Q: What does r²SCAN give for intermetallic Mg4IrAg [C2/m, #12]?
A: The iridium 5d density of states at the Fermi energy per eV per iridium atom is 0.31 and the silver 4d density of states at the Fermi energy per eV per silver atom is 0.027.

Q: What does r²SCAN+rVV10 give for chromium vanadium selenide (CrVSe4) [P2/m, #10]?
A: The chromium 3d density of states at the Fermi energy per eV per chromium atom is 0.15, the vanadium 3d density of states at the Fermi energy per eV per vanadium atom is 0.36 and the selenium 4p density of states at the Fermi energy per eV per selenium atom is 0.11.

Q: What does r²SCAN give for intermetallic HfIr3Zn2 [Cmmm, #65]?
A: The hafnium 5d density of states at the Fermi energy per eV per hafnium atom is 0.12, the iridium 5d density of states at the Fermi energy per eV per iridium atom is 0.24 and the zinc 3d density of states at the Fermi energy per eV per zinc atom is 0.011.

Task: estimate the r²SCAN result for yttrium gold silicide (Y3Au4Si4) [Immm, #71].
Answer: yttrium 4d density of states at the Fermi energy per eV per yttrium atom 0.59, gold 5d density of states at the Fermi energy per eV per gold atom 0.081 and silicon 3p density of states at the Fermi energy per eV per silicon atom 0.20

Q: What does r²SCAN give for intermetallic Cr2MnCo [Pmmm, #47]?
A: The chromium 3d density of states at the Fermi energy per eV per chromium atom is 0.38, the manganese 3d density of states at the Fermi energy per eV per manganese atom is 0.33 and the cobalt 3d density of states at the Fermi energy per eV per cobalt atom is 0.47.

Task: estimate the r²SCAN result for calcium copper antimonide (Ca3Cu2Sb3) [Cmcm, #63].
Answer: calcium 3d density of states at the Fermi energy per eV per calcium atom 0.17, copper 3d density of states at the Fermi energy per eV per copper atom 0.11, antimony 5s density of states at the Fermi energy per eV per antimony atom 0.020 and antimony 5p density of states at the Fermi energy per eV per antimony atom 0.40

Task: estimate the r²SCAN result for lanthanum germanide (La2Ge3) [P-1, #2].
Answer: lanthanum 5d density of states at the Fermi energy per eV per lanthanum atom 0.59, lanthanum 4f density of states at the Fermi energy per eV per lanthanum atom 0.073, germanium 4s density of states at the Fermi energy per eV per germanium atom 0.022 and germanium 4p density of states at the Fermi energy per eV per germanium atom 0.23

Task: estimate the r²SCAN result for intermetallic Mn2Pd5Ga [Pbam, #55].
Answer: manganese 3d density of states at the Fermi energy per eV per manganese atom 0.13, palladium 4d density of states at the Fermi energy per eV per palladium atom 0.13, gallium 4s density of states at the Fermi energy per eV per gallium atom 0.073 and gallium 4p density of states at the Fermi energy per eV per gallium atom 0.31

Task: estimate the r²SCAN result for intermetallic Ti2Mo [Pnma, #62].
Answer: titanium 3d density of states at the Fermi energy per eV per titanium atom 1.24 and molybdenum 4d density of states at the Fermi energy per eV per molybdenum atom 0.48

Q: What does r²SCAN give for PdGaSi [F-43m]?
A: The palladium 4d density of states at the Fermi energy per eV per palladium atom is 0.11, the gallium 4s density of states at the Fermi energy per eV per gallium atom is 0.032, the gallium 4p density of states at the Fermi energy per eV per gallium atom is 0.24 and the silicon 3p density of states at the Fermi energy per eV per silicon atom is 0.37.

Task: estimate the r²SCAN result for intermetallic Pr2Zn5Pb [Cmcm, #63].
Answer: praseodymium 5d density of states at the Fermi energy per eV per praseodymium atom 0.91, zinc 3d density of states at the Fermi energy per eV per zinc atom 0.008, lead 6s density of states at the Fermi energy per eV per lead atom 0.007 and lead 6p density of states at the Fermi energy per eV per lead atom 0.21

Task: estimate the r²SCAN result for Ce3PdPt2InSn2 [Amm2, #38].
Answer: cerium 5d density of states at the Fermi energy per eV per cerium atom 0.32, cerium 4f density of states at the Fermi energy per eV per cerium atom 1.44, palladium 4d density of states at the Fermi energy per eV per palladium atom 0.069, platinum 5d density of states at the Fermi energy per eV per platinum atom 0.080, indium 5s density of states at the Fermi energy per eV per indium atom 0.019 and indium 5p density of states at the Fermi energy per eV per indium atom 0.21

Q: What does r²SCAN give for HfPt9Ga2 [P4/mmm]?
A: The hafnium 5d density of states at the Fermi energy per eV per hafnium atom is 0.16, the platinum 5d density of states at the Fermi energy per eV per platinum atom is 0.68, the gallium 4s density of states at the Fermi energy per eV per gallium atom is 0.046 and the gallium 4p density of states at the Fermi energy per eV per gallium atom is 0.085.

Task: estimate the r²SCAN result for intermetallic Li6AuCd5 [Immm, #71].
Answer: gold 5d density of states at the Fermi energy per eV per gold atom 0.042 and cadmium 4d density of states at the Fermi energy per eV per cadmium atom 0.004

Q: What does r²SCAN give for praseodymium cobalt phosphide (PrCo8P5) [Pmmn, #59]?
A: The praseodymium 5d density of states at the Fermi energy per eV per praseodymium atom is 0.26, the cobalt 3d density of states at the Fermi energy per eV per cobalt atom is 0.59 and the phosphorus 3p density of states at the Fermi energy per eV per phosphorus atom is 0.13.

Q: What does r²SCAN give for intermetallic V4WPt5 [P4/mmm, #123]?
A: The vanadium 3d density of states at the Fermi energy per eV per vanadium atom is 1.32, the tungsten 5d density of states at the Fermi energy per eV per tungsten atom is 0.56 and the platinum 5d density of states at the Fermi energy per eV per platinum atom is 0.23.

Q: What does r²SCAN give for Cr4ZnAlC2 [P-6m2]?
A: The chromium 3d density of states at the Fermi energy per eV per chromium atom is 0.85, the zinc 3d density of states at the Fermi energy per eV per zinc atom is 0.010, the aluminum 3p density of states at the Fermi energy per eV per aluminum atom is 0.074 and the carbon 2p density of states at the Fermi energy per eV per carbon atom is 0.097.

Task: estimate the r²SCAN result for orthorhombic Zr7Ni10 [Cmce, #64].
Answer: zirconium 4d density of states at the Fermi energy per eV per zirconium atom 0.81 and nickel 3d density of states at the Fermi energy per eV per nickel atom 0.36

Task: estimate the r²SCAN result for intermetallic Y4NiIr3 [Pmmm, #47].
Answer: yttrium 4d density of states at the Fermi energy per eV per yttrium atom 0.28, nickel 3d density of states at the Fermi energy per eV per nickel atom 0.61 and iridium 5d density of states at the Fermi energy per eV per iridium atom 0.32

Task: estimate the r²SCAN result for Y3RhIr2InSn2 [Amm2].
Answer: yttrium 4d density of states at the Fermi energy per eV per yttrium atom 0.84, rhodium 4d density of states at the Fermi energy per eV per rhodium atom 0.54, iridium 5d density of states at the Fermi energy per eV per iridium atom 0.52, indium 5s density of states at the Fermi energy per eV per indium atom 0.029, indium 5p density of states at the Fermi energy per eV per indium atom 0.85 and tin 5s density of states at the Fermi energy per eV per tin atom 0.033

Task: estimate the r²SCAN+U result for copper cobalt zirconium oxide (Cu3Co4ZrO12) [Immm, #71].
Answer: copper 3d density of states at the Fermi energy per eV per copper atom 0.12, cobalt 3d density of states at the Fermi energy per eV per cobalt atom 0.066, zirconium 4d density of states at the Fermi energy per eV per zirconium atom 0.013 and oxygen 2p density of states at the Fermi energy per eV per oxygen atom 0.066

Q: What does r²SCAN give for intermetallic CaRhGa [Pnma, #62]?
A: The calcium 3d density of states at the Fermi energy per eV per calcium atom is 0.25, the rhodium 4d density of states at the Fermi energy per eV per rhodium atom is 0.36, the gallium 4s density of states at the Fermi energy per eV per gallium atom is 0.049 and the gallium 4p density of states at the Fermi energy per eV per gallium atom is 0.45.

Q: What does r²SCAN give for V2MnNiIr2Al2 [P-4m2, #115]?
A: The vanadium 3d density of states at the Fermi energy per eV per vanadium atom is 0.97, the manganese 3d density of states at the Fermi energy per eV per manganese atom is 0.95, the nickel 3d density of states at the Fermi energy per eV per nickel atom is 0.56, the iridium 5d density of states at the Fermi energy per eV per iridium atom is 0.45 and the aluminum 3p density of states at the Fermi energy per eV per aluminum atom is 0.20.

Q: What does r²SCAN give for intermetallic CaNi4Ga [Cmmm, #65]?
A: The calcium 3d density of states at the Fermi energy per eV per calcium atom is 0.13, the nickel 3d density of states at the Fermi energy per eV per nickel atom is 0.78, the gallium 4s density of states at the Fermi energy per eV per gallium atom is 0.072 and the gallium 4p density of states at the Fermi energy per eV per gallium atom is 0.23.